{"formula": "a single Cu adatom on Cu(100) with Ga in a quarter of its top layer", "xc": "transition-state theory on r2SCAN+rVV10", "remark": "not checked against measurements; the added element's arrangement is assumed", "jump rate per path along the easiest diffusion direction at 25 °C [s⁻¹]": 250, "jump rate per path along the easiest diffusion direction at 100 °C [s⁻¹]": 27000, "jump rate per path along the easiest diffusion direction at 250 °C [s⁻¹]": 5.8e+06, "jump rate per path along the easiest diffusion direction at 400 °C [s⁻¹]": 1.1e+08}
{"formula": "single Cu adatom on Ru(0001) with Mo in a quarter of its top layer", "xc": "transition-state theory on RPBE with r2SCAN+rVV10's prefactor", "remark": "not checked against measurements; the added element's arrangement is assumed", "jump rate per path along the easiest diffusion direction at 25 °C [s⁻¹]": 1.6e+09, "jump rate per path along the easiest diffusion direction at 100 °C [s⁻¹]": 6.6e+09, "jump rate per path along the easiest diffusion direction at 250 °C [s⁻¹]": 3.4e+10, "jump rate per path along the easiest diffusion direction at 400 °C [s⁻¹]": 8.3e+10}
{"formula": "single Cu adatom on W(110) with Zn in a quarter of its top layer", "xc": "transition-state theory on RPBE with r2SCAN+rVV10's prefactor", "remark": "not checked against measurements; the added element's arrangement is assumed", "jump rate per path along the easiest diffusion direction at 25 °C [s⁻¹]": 11000, "jump rate per path along the easiest diffusion direction at 100 °C [s⁻¹]": 480000, "jump rate per path along the easiest diffusion direction at 250 °C [s⁻¹]": 3.5e+07, "jump rate per path along the easiest diffusion direction at 400 °C [s⁻¹]": 3.8e+08}
{"formula": "single Hf atom adsorbed on Mo(110)", "xc": "transition-state theory on RPBE with r2SCAN+rVV10's prefactor", "remark": "the same calculation in r2SCAN+rVV10 missed its lab check on barriers", "jump rate per path along the easiest diffusion direction at 25 °C [s⁻¹]": 2.7e+06, "jump rate per path along the easiest diffusion direction at 100 °C [s⁻¹]": 3.7e+07, "jump rate per path along the easiest diffusion direction at 250 °C [s⁻¹]": 7.3e+08, "jump rate per path along the easiest diffusion direction at 400 °C [s⁻¹]": 3.8e+09}
{"formula": "single Mo adatom on Co(0001) with Ru in a quarter of its top layer", "xc": "transition-state theory on RPBE", "remark": "not checked against measurements; the added element's arrangement is assumed", "jump rate per path along the easiest diffusion direction at 25 °C [s⁻¹]": 4.5e+06, "jump rate per path along the easiest diffusion direction at 100 °C [s⁻¹]": 6.6e+07, "jump rate per path along the easiest diffusion direction at 250 °C [s⁻¹]": 1.4e+09, "jump rate per path along the easiest diffusion direction at 400 °C [s⁻¹]": 7.7e+09}
{"formula": "single Ir atom adsorbed on the Ta(110) surface at a biaxial tensile strain of 3%", "xc": "transition-state theory on PBEsol with r2SCAN+rVV10's prefactor", "remark": "not checked against measurements", "jump rate per path along the easiest diffusion direction at 25 °C [s⁻¹]": 0.0031, "jump rate per path along the easiest diffusion direction at 100 °C [s⁻¹]": 2.6, "jump rate per path along the easiest diffusion direction at 250 °C [s⁻¹]": 5700, "jump rate per path along the easiest diffusion direction at 400 °C [s⁻¹]": 400000}
{"formula": "single Cu atom adsorbed on the Ir(111) surface at a biaxial tensile strain of 1.5%", "xc": "transition-state theory on RPBE with r2SCAN+rVV10's prefactor", "remark": "not checked against measurements; only a scale, as the barrier is under 3 kT", "jump rate per path along the easiest diffusion direction at 400 °C [s⁻¹]": 2.1e+11}